Computed values

1. an intermediate of the gas-phase ligand exchange TiI4 + AlH(CH3)2 → TiHI3 + Al(CH3)2I, singlet, with both the old and the new bonds: ωB97M-V//ωB97X-D3(BJ) (remark: not checked against measurements) relative enthalpy at 298 K (vs. separated reactants) -84.4 kJ mol⁻¹
2. product complex of the gas-phase reaction Hf(CH3O)3Cp + Si(OH)2(OSiH3)2 → Hf(OSi(OH)(OSiH3)2)(CH3O)2Cp + CH3OH, singlet; second reactant: a molecular model of a geminal silanol; surface modeled: silica: r2SCAN-D4//ωB97X-D3(BJ) (remark: not checked against measurements) relative enthalpy at 298 K (vs. separated reactants) -79.3 kJ mol⁻¹
3. reactant complex of the gas-phase reaction HfCpCl3 + B(OH)(OSiH3)2 → Hf(OB(OSiH3)2)CpCl2 + HCl, singlet; second reactant: a molecular model of boron's hydroxyl; surface modeled: silica: ωB97M-V//ωB97X-D3(BJ) (remark: not checked against measurements) relative enthalpy at 298 K (vs. separated reactants) -40.6 kJ mol⁻¹
4. gas-phase adduct of InF$_{3}$ with HI preceding protonolysis to InF$_{2}$I and HF, singlet: PBE0-D3(BJ)//ωB97X-D3(BJ) (remark: not checked against measurements) relative enthalpy at 298 K (vs. separated reactants) -49.7 kJ mol⁻¹
5. product complex of the gas-phase ligand exchange SiH2Cl2 + Al(N(CH3)2)3 → SiHCl2N(CH3)2 + AlH(N(CH3)2)2, singlet: PBE0-D3(BJ)//ωB97X-D3(BJ) (remark: not checked against measurements) relative enthalpy at 298 K (vs. separated reactants) -95.7 kJ mol⁻¹
6. entrance-channel complex of the gas-phase TaI$_{5}$ + AlH(CH$_{3}$)$_{2}$ → TaHI$_{4}$ + Al(CH$_{3}$)$_{2}$I exchange reaction, singlet: r2SCAN-D4//ωB97X-D3(BJ) (remark: not checked against measurements) relative enthalpy at 298 K (vs. separated reactants) -28.9 kJ mol⁻¹
7. reactant-side complex (SiCl$_{3}$(CH$_{2}$CH$_{2}$CH$_{3}$) + Si(NH$_{2}$)$_{3}$ → SiCl$_{2}$(CH$_{2}$CH$_{2}$CH$_{3}$) + SiCl(NH$_{2}$)$_{3}$, gas phase), doublet; second reactant: a molecular model of a K centre, which is a threefold Si with an unpaired electron; surface modeled: silicon nitride: PBE0-D3(BJ)//ωB97X-D3(BJ) (remark: not checked against measurements) relative enthalpy at 298 K (vs. separated reactants) -21.3 kJ mol⁻¹
8. product complex of the gas-phase protolysis Ru(C2H5)Cp(CO)2 + N2H4 → Ru(NH2NH)(C2H5)(CO)2 + CpH, singlet: PW6B95-D3(BJ)//ωB97X-D3(BJ) (remark: not checked against measurements) relative enthalpy at 298 K (vs. separated reactants) 73.7 kJ mol⁻¹
9. the product complex of the gas-phase ligand exchange Cu(Me-amd) + SiH2Cl2 → CuCl + SiH2ClN(C(CH3)(NCH3))(CH3), singlet; Me-amd: N,N'-dimethylacetamidinate: PW6B95-D3(BJ)//ωB97X-D3(BJ) (remark: not checked against measurements) relative enthalpy at 298 K (vs. separated reactants) -214.7 kJ mol⁻¹
10. reactant complex of the gas-phase reaction Al(CH3CH(CH3)O)(CH3)2 + SiH3NHSiH3 → Al(CH3CH(CH3)O)(N(SiH3)2)(CH3) + CH4, singlet; second reactant: a molecular model of an imide bridge; surface modeled: silicon nitride: PBE0-D3(BJ)//ωB97X-D3(BJ) (remark: not checked against measurements) relative enthalpy at 298 K (vs. separated reactants) -83.0 kJ mol⁻¹
11. product complex of the gas-phase protolysis Ru(dmpd)2 + HCl → Ru(dmpd)Cl + Hdmpd, singlet; Hdmpd: 2,4-dimethyl-1,3-pentadiene, dmpd: 2,4-dimethylpentadienyl: ωB97M-V//ωB97X-D3(BJ) (remark: not checked against measurements) relative enthalpy at 298 K (vs. separated reactants) -59.8 kJ mol⁻¹
12. pre-reaction complex of the gas-phase oxidative addition Co(CH$_{2}$CHCH$_{2}$)(CO)$_{2}$ + NH$_{3}$ → CoH(CH$_{2}$CHCH$_{2}$)(NH$_{2}$)(CO)$_{2}$, singlet: r2SCAN-D4//ωB97X-D3(BJ) (remark: not checked against measurements) relative enthalpy at 298 K (vs. separated reactants) -53.7 kJ mol⁻¹